Computed values

amorphous TeO2, reaction Te-O + H2O → Te-OH + H-O of one molecule with one Te-O bond, at one 2.02 Å bond picked as typical, with the attacked Te bonded to 4 O, and the leaving O to 2 Te at an angle of 119° to the bond by r2SCAN on r2SCAN+rVV10 geometries (remark: not checked against measurements; a learned potential made the glass) => pre-reaction complex (PRC) formation energy from the free gas molecule and the empty glass host 0.27 eV
amorphous La2Si2O7, reaction Si-O + H2 → Si-H + H-O of one molecule with one Si-O bond, at one 1.63 Å bond picked for a low transition state, with the attacked Si bonded to 4 O, and the leaving O to 1 Si and 2 La at angles of 99° and 124° to the bond by r2SCAN on r2SCAN+rVV10 geometries (remark: not checked against measurements; a learned potential made the glass; other bonds change too; the search is unsure in glasses with a metal; includes a lasting rearrangement of the glass) => pre-reaction complex (PRC) formation energy from the free gas molecule and the empty glass host 0.96 eV
amorphous phase of ZnSnO₃, reaction Sn-O + H2O → Sn-OH + H-O of one molecule with one Sn-O bond, reacting bond 2.29 Å, picked for a low product, attacked Sn CN(O) = 6, leaving O CN = 2 Zn + 2 Sn, angles to the bond 97°/102°/133° by rev-vdW-DF2 on r2SCAN+rVV10 geometries (remark: not checked against measurements; a learned potential made the glass; the search is unsure in glasses with a metal) => pre-reaction complex (PRC) formation energy from the free gas molecule and the empty glass host -0.43 eV
fluorinated silica glass (SiOF) at 7 at.% F (simulated as Si₃₆F₈O₆₈), reaction Si-O + HBr → Si-Br + H-O of one molecule with one Si-O bond, attack on Si bonded to 4 O, cleaving one typical 1.62 Å bond to O that bridges 2 Si at 142° by rev-vdW-DF2 on r2SCAN+rVV10 geometries (remark: not checked against measurements; the glass is a bond-switching model) => pre-reaction complex (PRC) formation energy from the free gas molecule and the empty glass host -0.41 eV
amorphous phase of Hf₂Si₂O₅N₂, reaction Hf-N + H2 → Hf-H + H-N of one molecule with one Hf-N bond, one low-product-energy Hf–N bond of 2.05 Å, attacked Hf with 3 N and 3 O neighbours, leaving N with 1 Si and 2 Hf neighbours, bond angles of 116° and 130° to it at the leaving N by r2SCAN on r2SCAN+rVV10 geometries (remark: not checked against measurements; a learned potential made the glass; the search is unsure in glasses with a metal) => pre-reaction complex (PRC) formation energy from the free gas molecule and the empty glass host 0.48 eV
densified vitreous SiO₂, reaction Si-O + HCl → Si-Cl + H-O of one molecule with one Si-O bond, attack on Si bonded to 4 O, cleaving one typical 1.62 Å bond to O that bridges 2 Si at 137° by r2SCAN+rVV10 (remark: not checked against measurements; the glass is a bond-switching model) => pre-reaction complex (PRC) formation energy from the free gas molecule and the empty glass host 1.33 eV
amorphous hydrogenated carbon (a-C:H) containing 36 at.% hydrogen (C₉₆H₅₄ model), reaction C-C + HBr → C-Br + H-C of one molecule with one C-C bond, at one 1.58 Å bond picked for a low transition state, with the attacked C bonded to 1 H and 2 C, and the leaving C to 4 C at angles of 91°, 113° and 133° to the bond by r2SCAN on r2SCAN+rVV10 geometries (remark: not checked against measurements; the glass is a bond-switching model) => pre-reaction complex (PRC) formation energy from the free gas molecule and the empty glass host -0.17 eV
amorphous SiBCN with 8% H (modelled as Si28B24N54C8H10), reaction Si-N + CH3OH → Si-OCH3 + H-N of one molecule with one Si-N bond, at one 1.78 Å bond picked as typical, with the attacked Si bonded to 4 N, and the leaving N to 3 Si at angles of 111° and 122° to the bond by r2SCAN+rVV10 (remark: not checked against measurements; the glass is a bond-switching model; this glass's gap and easiest reactions may be those of defects) => pre-reaction complex (PRC) formation energy from the free gas molecule and the empty glass host 1.31 eV
glassy SiO_x at x = 1.5 (Si₄₄O₆₆ structural model), reaction Si-Si + HCl → Si-Cl + H-Si of one molecule with one Si-Si bond, at one representative 2.33 Å bond, attacked Si coordinated to 3 O and 1 Si, leaving Si coordinated to 1 O and 3 Si at 104°, 108° and 114° to that bond by PBE0-D3(BJ) on r2SCAN+rVV10 geometries (remark: not checked against measurements; the glass is a bond-switching model) => pre-reaction complex (PRC) formation energy from the free gas molecule and the empty glass host -0.18 eV
silicon-rich a-SiN:H ([H] = 13 at.%, cell composition Si₅₂N₅₆H₁₆), reaction Si-N + HBr → Si-Br + H-N of one molecule with one Si-N bond, local geometry of one bond chosen for a low-lying saddle point: length 1.78 Å, target Si attached to 3 N and 1 Si, departing N attached to 3 Si at 103° and 113° relative to the bond by r2SCAN on r2SCAN+rVV10 geometries (remark: not checked against measurements; the glass is a bond-switching model) => pre-reaction complex (PRC) formation energy from the free gas molecule and the empty glass host 0.04 eV
amorphous CaMgSi2O6, reaction Ca-O + H2 → Ca-H + H-O of one molecule with one Ca-O bond, at one 2.33 Å bond picked as typical, with the attacked Ca bonded to 8 O, and the leaving O to 1 Si, 1 Mg and 2 Ca at angles of 84°, 91° and 140° to the bond by r2SCAN+rVV10 (remark: not checked against measurements; a learned potential made the glass; the search is unsure in glasses with a metal) => pre-reaction complex (PRC) formation energy from the free gas molecule and the empty glass host 0.54 eV
amorphous phase of Si₂N₂O, reaction Si-O + CH3OH → Si-OCH3 + H-O of one molecule with one Si-O bond, representative scissile bond of 1.64 Å, attacked Si center bearing 1 O and 3 N, departing O 2-fold coordinated by Si with a bond angle of 128° by PBE0-D3(BJ) on r2SCAN+rVV10 geometries (remark: not checked against measurements; a learned potential made the glass; other bonds change too) => pre-reaction complex (PRC) formation energy from the free gas molecule and the empty glass host 0.40 eV
amorphous SiOCN containing 11 atomic percent hydrogen (modeled as Si₄₀O₄₀N₁₈C₁₀H₁₄), reaction Si-C + CH3OH → Si-OCH3 + H-C of one molecule with one Si-C bond, at one 1.98 Å Si–C bond chosen for both a low-energy transition state and a low-energy product, with the attacked Si bonded to 2 O, 1 N and 1 C and the leaving C bonded to 2 H and 2 Si at 97°, 109° and 140° to the bond by r2SCAN+rVV10 (remark: not checked against measurements; the glass is a bond-switching model) => pre-reaction complex (PRC) formation energy from the free gas molecule and the empty glass host 0.26 eV
amorphous phase of HfSiO₄, reaction Si-O + HBr → Si-Br + H-O of one molecule with one Si-O bond, one scissile bond (1.61 Å, chosen for a low TS), attacked Si center bound to 4 O, leaving-group O to 1 Si and 1 Hf at 109° to the scissile bond by PBE0-D3(BJ) on r2SCAN+rVV10 geometries (remark: not checked against measurements; a learned potential made the glass; other bonds change too; the search is unsure in glasses with a metal; the molecule is no longer intact at the start) => pre-reaction complex (PRC) formation energy from the free gas molecule and the empty glass host -0.30 eV
amorphous phase of GeSe, reaction Ge-Se + H2 → Ge-H + H-Se of one molecule with one Ge-Se bond, for a single 2.48 Å bond selected for its low transition-state energy, attacked Ge coordinated by 2 Se and 2 Ge, leaving Se by 2 Ge, Ge–Se–Ge angle 86° by r2SCAN on r2SCAN+rVV10 geometries (remark: not checked against measurements; a learned potential made the glass) => pre-reaction complex (PRC) formation energy from the free gas molecule and the empty glass host 0.12 eV
phosphosilicate glass with one P to eight Si (modelled as Si32P4O74), reaction P=O + HCl → P(Cl)-OH of one molecule with one P=O bond, at one 1.45 Å bond picked as typical, with the attacked P bonded to O at 1.45, O at 1.57, O at 1.58 and O at 1.58 Å, and the double bond's O to 1 P by r2SCAN on r2SCAN+rVV10 geometries (remark: not checked against measurements; the glass is a bond-switching model) => pre-reaction complex (PRC) formation energy from the free gas molecule and the empty glass host 0.09 eV
amorphous Nb2O5, reaction Nb-O + CH3OH → Nb-OCH3 + H-O of one molecule with one Nb-O bond, at one 2.15 Å bond picked as typical, with the attacked Nb bonded to 6 O, and the leaving O to 3 Nb at angles of 118° and 131° to the bond by rev-vdW-DF2 on r2SCAN+rVV10 geometries (remark: not checked against measurements; a learned potential made the glass; other bonds change too; the search is unsure in glasses with a metal) => pre-reaction complex (PRC) formation energy from the free gas molecule and the empty glass host 0.50 eV
amorphous HfO2, reaction Hf-O + H2S → Hf-SH + H-O of one molecule with one Hf-O bond, at one 2.12 Å bond picked for a low transition state, with the attacked Hf bonded to 7 O, and the leaving O to 3 Hf at angles of 103° and 141° to the bond by r2SCAN+rVV10 (remark: not checked against measurements; a learned potential made the glass; other bonds change too; the search is unsure in glasses with a metal) => pre-reaction complex (PRC) formation energy from the free gas molecule and the empty glass host 0.33 eV
borophosphosilicate glass (BPSG) with 3 B and 2 P atoms per 14 Si atoms (Si₂₈B₆P₄O₇₅ cell), reaction P=O + HCl → P(Cl)-OH of one molecule with one P=O bond, one typical site, bond length 1.45 Å, first shell of attacked P: O at 1.45, 1.56, 1.56, 1.58 Å, first shell of double-bonded O: 1 P by r2SCAN on r2SCAN+rVV10 geometries (remark: not checked against measurements; the glass is a bond-switching model; includes a lasting rearrangement of the glass) => pre-reaction complex (PRC) formation energy from the free gas molecule and the empty glass host -0.19 eV
amorphous phase of GeS₂, reaction S-S + NH3 → S-NH2 + H-S of one molecule with one S-S bond, at a representative 2.02 Å bond whose attacked S binds 1 S and 1 Ge and whose leaving S binds 1 S and 1 Ge at 105° to the bond by rev-vdW-DF2 on r2SCAN+rVV10 geometries (remark: not checked against measurements; a learned potential made the glass) => pre-reaction complex (PRC) formation energy from the free gas molecule and the empty glass host -0.38 eV
amorphous phase of Ga₂O₃, reaction Ga-O + H2 → Ga-H + H-O of one molecule with one Ga-O bond, single reaction site chosen for low ETS and low E_product, 1.78 Å bond, first shell of attacked Ga: 4 O, of leaving O: 2 Ga, θ(Ga–O–Ga) = 140° by rev-vdW-DF2 on r2SCAN+rVV10 geometries (remark: not checked against measurements; a learned potential made the glass; the search is unsure in glasses with a metal) => pre-reaction complex (PRC) formation energy from the free gas molecule and the empty glass host 0.36 eV
glassy SiO_x at x = 1.75 (Si₄₀O₇₀ structural model), reaction Si-Si + HBr → Si-Br + H-Si of one molecule with one Si-Si bond, one bond of length 2.3 Å picked for a low product, attacked Si linked to 3 O and 1 Si, leaving Si linked to 3 O and 1 Si making 110°, 110° and 111° with the bond by r2SCAN+rVV10 (remark: not checked against measurements; the glass is a bond-switching model) => pre-reaction complex (PRC) formation energy from the free gas molecule and the empty glass host 1.10 eV
low-k organosilicate glass (SiCOH) with a 1:1 CH3:Si ratio (Si₂₂C₂₂O₃₃H₆₆ supercell), reaction Si-CH3 + HBr → Si-Br + CH4 of one molecule with one Si-CH3 bond, 1.84 Å bond selected for a low-energy activated complex, first shell of 3 O and 1 C for the attacked Si, 3 H and 1 Si for the leaving C, Si–C–neighbor angles 111°, 111°, 112° by PBE0-D3(BJ) on r2SCAN+rVV10 geometries (remark: not checked against measurements; the glass is a bond-switching model) => pre-reaction complex (PRC) formation energy from the free gas molecule and the empty glass host -0.51 eV
amorphous phase of GeSe₂, reaction Ge-Se + H2S → Ge-SH + H-Se of one molecule with one Ge-Se bond, at one 2.39 Å bond picked as typical, with the attacked Ge bonded to 4 Se, and the leaving Se to 1 Se and 1 Ge at an angle of 102° to the bond by PBE0-D3(BJ) on r2SCAN+rVV10 geometries (remark: not checked against measurements; a learned potential made the glass; includes a lasting rearrangement of the glass) => pre-reaction complex (PRC) formation energy from the free gas molecule and the empty glass host 0.63 eV